First-principles data

| formula | symmetry | system | expt. | functional | remark | result |
|---|---|---|---|---|---|---|
| Al3B4N6As | R3m, #160 | - | - | PET-MAD-S 1.6 (machine-learned potential) | - | formation energy per atom -0.85 eV per atom |
| AgInSe2 | R-3m | +2.4% shear strain between [0001] and [11-20] | - | PET-MAD-S 1.6 (machine-learned potential) | - | total energy per atom referenced to zero strain 0.662 meV per atom; shear stress 0.407 GPa |
| Ge4SiC5 | R3m, #160 | at 4 GPa | - | rev-vdW-DF2 | - | average volume per atom 12.2 A^3/atom |
| TiNbGe2Si2 | C2, #5 | -2.4% uniaxial strain along [010] | - | GGA-PBEsol | - | average volume per atom 14.6 A^3/atom |
| TiAg6Al5 | Cmmm, #65 | +1% biaxial strain in the (001) plane | - | PBEsol+DMFT | - | maximum long-time d-shell magnetic moment in the paramagnetic phase 0.533 μB; instantaneous d-shell moment (maximum over sites) 1.753 μB; QP mass enhancement 1.258 |
| CaIrIn2 | Cmcm, #63 | - | - | optPBE-vdW | - | formation energy per atom -0.47 eV per atom |
| ZnSnF6 | R-3, #148 | - | - | HSE06+BSE | - | binding energy E_bind of the lowest momentum-direct exciton 1.384 eV; index of refraction n at a wavelength of 589 nm accounting for electron-hole attraction 1.514 |
| Co2CuAl3 | P4/mmm | +1.5% biaxial strain in the (100) plane, other dimensions held | - | AM05 | - | average DOS within approximately ±0.2 eV of the Fermi level 0.437 states/eV per atom; total energy per atom referenced to zero strain 5.971 meV per atom; ⟨σ∥⟩ (tension positive) 5.261 GPa |
| Rb2AgAuCl5F | Fmm2 | - | - | BEEF-vdW | - | conduction-band effective mass 0.77 mₑ |
| As2SSe2 | R-3m, #166 | - | - | LDA | - | average volume per atom 20.8 A^3/atom |
| CdZn5S5Se | P3m1, #156 | - | - | HSE | - | calculated energy band gap 2.41 eV |
| ZnSe | Fm-3m | - | - | rSCAN | - | average DOS within approximately ±0.2 eV of the Fermi level 0.277 states/eV per atom; mean Fermi velocity ⟨vF⟩ 4.201 10⁵ m/s |
| Pu2C3-type Y2C3 | - | -3% uniaxial strain along [110] | - | GGA-PBEsol | - | average volume per atom 13.3 A^3/atom |
| SrCd5 | F-43m, #216 | - | - | HISS | - | average DOS within approximately ±0.2 eV of the Fermi level 0.383 states/eV per atom; single-crystal elastic constant C11 26.62 GPa; single-crystal elastic constant C12 44.68 GPa; single-crystal elastic constant C44 9.17 GPa |
| CsGa5S8 | C2/m, #12 | - | - | MACE-MPA-0 (machine-learned potential) | doubtful: it relaxed to a cell whose proportions differ from the given one's by over 8% | formation energy per atom -0.72 eV per atom |
| Co2Pt3Ni2 | R3m, #160 | - | - | EAM (force field) | without LO-TO splitting | highest Γ-point phonon frequency 294 cm⁻¹ |
| Lu2W2C3 | C2/m, #12 | - | - | GGA-PBEsol | - | average volume per atom 13.7 A^3/atom |
| La2Y3ScSe9 | P3m1, #156 | - | - | HSE | - | calculated lowest direct band-gap energy E_dir 2.034 eV |
| Mg2Co2Sn | P4/mbm, #127 | - | - | SevenNet-l3i5 (machine-learned potential) | - | single-crystal elastic constant C44 35.65 GPa; VRH Poisson's ratio 0.366; longitudinal wave speed cL in a polycrystal 4.316 km s⁻¹; shear sound speed (polycrystalline) 1.984 km s⁻¹; elastic-constant Debye temperature TD 261.7 K |
| C4Cl3CoO4Si | R3, #146 | +0.75% uniaxial strain along [11-20] | - | CHGNet 0.3.0+D3(BJ) (machine-learned potential) | - | total energy per atom referenced to zero strain -0.063 meV per atom; uniaxial stress σ (positive in tension) 0.026 GPa |
| Al5N2P2Sb | R3m, #160 | - | - | SevenNet-0 (machine-learned potential) | - | wavenumber of the lowest-lying optical phonon at the Brillouin zone centre (negative if imaginary) 46.79 cm⁻¹ |
| Co3AuSn2 | P-3m1 | no spin | - | r²SCAN | - | average DOS within approximately ±0.4 eV of the Fermi level 0.891 states/eV per atom |
| Mg3LaSc2 | P4/mmm, #123 | - | - | GGA-PBEsol | - | single-crystal elastic constant C33 54.20 GPa; single-crystal elastic constant C44 43.38 GPa; VRH Poisson's ratio 0.280; longitudinal wave speed cL in a polycrystal 4.730 km s⁻¹; shear sound speed (polycrystalline) 2.614 km s⁻¹; elastic-constant Debye temperature TD 297.1 K |
| Pd2MnGa | Fm-3m, #225 | - | - | r²SCAN-L | - | average volume per atom 14.8 A^3/atom |
| NaRuS3 | R-3 | - | - | MACE-MPA-0 (machine-learned potential) | - | wavenumber of the lowest-lying optical phonon at the Brillouin zone centre (negative if imaginary) 73.03 cm⁻¹ |
| TaPt | Pm-3m, #221 | on the lattice of TaCo | unstrained TaPt (phase not stated): band gap 0 eV (a metal, no gap) | LDA | - | calculated energy band gap 0.00 eV |
| Sc2PbSb | Cmcm, #63 | - | - | r²SCAN | - | ρ 6.854 g cm⁻³; ⟨dNN⟩ 2.902 angstrom; unit cell dimension a 4.242 angstrom; lattice constant b 22.88 angstrom; length of lattice vector c 4.183 angstrom; average nearest-neighbor distance at the 9-coordinate Pb site 3.124 angstrom |
| CsRbLi2GeO4 | P-1, #2 | - | - | HSE | - | calculated energy band gap 5.48 eV |
| HfZn | P4/nmm, #129 | - | - | r²SCAN | - | average DOS within approximately ±0.2 eV of the Fermi level 0.577 states/eV per atom; mean Fermi velocity ⟨vF⟩ 4.076 10⁵ m/s |
| NaCuS | Pnma | on the lattice of AgCuS | - | GGA-PBEsol | - | direction-averaged hole mass mh (harmonic mean) 0.186 mₑ |
| Ti5Se4 | I4/m, #87 | - | - | HSE12 | - | calculated energy band gap 0.00 eV |
| Ga2Bi2S5 | P-3m1, #164 | - | - | LAK | - | average DOS within approximately ±0.2 eV of the Fermi level 0.134 states/eV per atom |